DFT results

According to DFT-PBEsol, Al substituting for Sn in ZnSnSb2 in I-42d (12.5% Al) has a mean distance from the doped site to its 4 nearest neighbours of 2.679 Å.
According to DFT-r2SCAN, Nb on the Te site (Nb_{Te}) in Rb2TeSe4 in C2/m, No. 12 (25% Nb doping) has a mean distance from the doped site to its 4 nearest neighbours of 2.511 Å and a change in volume per atom of 2.842 %.